formula	symmetry	functional	bulk modulus [GPa]
GaMnB	Cmmm	r2SCAN	124
GaCa₃Ge₃	Imm2	r2SCAN	53
AuPS4	P-1	r2SCAN+rVV10	15
CrV4S8	P63/mmc	r2SCAN	66
Ga₅Ru₆Fe	Cmmm	r2SCAN	228
FePd5As	P4/mmm	r2SCAN	172
AgAl(SeO4)2	P-3	r2SCAN	41
PbSb₂Te₄	R3̄m	r2SCAN+rVV10	33
AuScY₂O	P4/mmm	r2SCAN	105
Gd2W4O15	P-1	r2SCAN	64
AlAg₂BaSe₄	I222	r2SCAN+rVV10	49
CuNi₃Sr₂Ge₂	P3m1	r2SCAN	77
FeRh3Al4	P4/mmm	r2SCAN	190
GaY₈Se₄S₃	R3̄m	r2SCAN	82
NiBaN	P4/mmm	r2SCAN	86
OsO₄	I4̄2m	r2SCAN+rVV10	16
PdNi₃TiHf₂As₄	Pm	r2SCAN	145
CuYSrTe₃	P2₁/m	r2SCAN+rVV10	41
CrWTa₄	P4/mmm	r2SCAN	219
Fe₄MnB₂P	I4/mcm	r2SCAN	193
Cu₂Pt₃Ni	P4/mmm	r2SCAN	219
Ru₃Ho₂Ge₅	Ibam	r2SCAN	151
BaMg2MnSe4	Cmcm	r2SCAN+rVV10	52
Mn₂Mg₃Y₄	P2/m	r2SCAN	43